Calculated properties

| compound | symmetry | system | theory | remark | result |
|---|---|---|---|---|---|
| bare Ru(0001) | - | C atom (bonded to O and 2 C, and to Ru of the surface) of intact adsorbed acetone, coverage 0.99 per nm² | r2SCAN on r2SCAN+rVV10 geometries | - | ground-state partial charge on C from Bader analysis 0.36 e; net Bader charge of the core-ionized carbon atom, core-hole charge included -0.56 e; screening electrons gained by the adsorbate with the core hole (Bader count, which overstates charge transfer) 0.86 |
| ordered Hf0.5Zr0.5O2 | Pc | carbon substitutional on oxygen, polar orthorhombic phase, Hf and Zr in alternate (001) planes, charge +3, spin 1/2, on the O site with 2 Hf and 2 Zr at a mean 2.19 Å, about C1 symmetry, nucleus: O with 1 C at 1.39 Å, 2 Zr at 2.19 to 2.34 Å and 1 Hf at 2.25 Å, 1.39 Å from the atom with the most spin | HSE06 | - | ¹⁷O HFC principal value Aii (lowest in magnitude) 2.96 MHz; intermediate-magnitude principal value of the ¹⁷O hyperfine tensor 5.21 MHz; largest-magnitude principal value of the ¹⁷O hyperfine tensor -37.7 MHz; core spin-polarisation contribution to A_iso(¹⁷O) 9.70 MHz |
| amorphous In-Ga-Zn oxide (In:Ga:Zn = 1:2:1) | - | In atom (with a share of the trapped electrons; neighbours O at 2.09, 2.12 and 2.21 Å; nearest metal Ga at 2.56 Å; 6.19 Å from the defect) at interstitial H (charge -1; as a hydroxyl; nearest metals Zn at 2.3 Å, Ga at 2.4 Å, Zn at 2.9 Å, In at 2.9 Å and Ga at 3.0 Å) | r²SCAN | a learned potential made the glass; metals trap two of the electrons, and in HSE06 such forms are almost never as stable as charge +1; includes a lasting rearrangement of the glass | Δns in the atomic sphere relative to the same atom without the defect 0.16 |
| a-SiO2 slab with 4.1 surface OH per nm² | - | reaction BuCCH → C6H9* + H* (by C-H scission, opening one of the surface's Si-O bonds; BuCCH = 1-hexyne), A = 1.45 nm² per cell | rev-vdW-DF2//r2SCAN+rVV10 | not checked against measurements; one patch of a glass that a learned potential made; the slab has a lower form | reaction energy before product desorption, relative to the separated reactants, with the surface annealed -0.17 eV |